monoclinic ZrO2 (P21/c), Pd(Zr), charge +1, spin 1/2, about C1 symmetry, nucleus: Zr with 7 O at 2.03 to 2.39 Å, 2.39 Å from the atom with the most spin / PBEsol on HSE06 geometries (remark: hardly checked against measurements for such a metal; a lower, rearranged state exists; the isotropic part is numerically unsure by about 3 MHz; the isotropic part lacks core polarization) / isotropic component of the ⁹¹Zr hyperfine tensor 5.52 MHz